DFT results

Zn2GeO4 (space group P4122)
functional: r²SCAN
electron DOS mass mde: 0.27 m_e
conduction-band effective DOS at 300 K: 3.4e+18 cm⁻³
energy separation to the next conduction band: 2.72 eV
hole effective mass: 2.2 m_e
valence band DOS mass: 7.0 m_e
valence band effective density of states Nv at 300 K: 4.6e+20 cm⁻³

ReAg2Cl6 (space group R-3, No. 148)
functional: r2SCAN+rVV10
electron DOS mass mde: 4.1 m_e
conduction-band effective DOS at 300 K: 2.1e+20 cm⁻³
energy distance to the next-lowest conduction band with the same spin orientation: 0.09 eV
hole effective mass: 2.3 m_e
valence band DOS mass: 2.9 m_e
valence band effective density of states Nv at 300 K: 1.3e+20 cm⁻³

CrCa4N4 (space group Pnma, No. 62)
functional: r²SCAN
electron DOS mass mde: 7.9 m_e
conduction-band effective DOS at 300 K: 5.5e+20 cm⁻³
energy separation to the next conduction band: 0.00 eV
hole effective mass: 2.1 m_e
valence band DOS mass: 3.0 m_e
valence band effective density of states Nv at 300 K: 1.3e+20 cm⁻³

C6H6NBr (space group P21/m, No. 11)
functional: r2SCAN+rVV10
electron DOS mass mde: 9.0 m_e
conduction-band effective DOS at 300 K: 6.8e+20 cm⁻³
energy separation to the next conduction band: 0.00 eV
hole effective mass: 5.9 m_e
valence band DOS mass: 8.8 m_e
valence band effective density of states Nv at 300 K: 6.6e+20 cm⁻³